DFT results

Compound  Case  Theory  Remark  Result
fluorinated monoclinic HfO2(-111), with 18.3 F per nm²  intact adsorbed acetone, coverage 0.76 per nm²  r2SCAN on r2SCAN+rVV10 geometries  the surface is metastable, as it has a lower form; a bond of the surface opens  shift of the vacuum level by the adsorbate (relative to the adsorbate-free surface) -1.03 eV
an extra Rh atom in amorphous silicon oxycarbide with 9% C and no H  charge +2, Fermi level at mid-gap, mean over cells' lowest sites  r2SCAN meta-GGA  not checked against measurements; the glass is a bond-switching model  solution energy (against bulk Rh) 5.66 eV; solution energy (against a free Rh atom) 0.25 eV
reaction Rh(acac)(cod)* → Rh(CH3C(O)CHC(CH2)O)(cod)* + H* on Rh(211) precovered with 5.6 CH3 per nm²  1.78 nm² cell, acac: acetylacetonate, cod: 1,5-cyclooctadiene  rev-vdW-DF2  -  C-H distance in the transition state (breaking bond) 1.45 Å; magnitude of the transition state's imaginary frequency (rigid slab) 588 cm-1; net Bader charge on the adsorbate in the transition state -0.16 e; zero-point correction to the forward barrier -0.14 eV
out-diffusion of hydrogen at the (10-10) face of ruthenium  the most weakly bound atom of an adsorbed layer of 10.1 H atoms/nm² (7 per cell), with the others left on the surface, from its most stable site 2.15 to 4.3 Å deep to that up to 2.15 Å deep, no tunneling  RPBE + harmonic transition-state theory on rescaled rev-vdW-DF2 geometries and vibrations  not checked against measurements; the saddle leads to a state with another adatom moved  log10 of the rate constant in s⁻¹ (200 °C) 4.8; log10 of the rate constant in s⁻¹ (300 °C) 6.2; log10 of the rate constant in s⁻¹ (400 °C) 7.2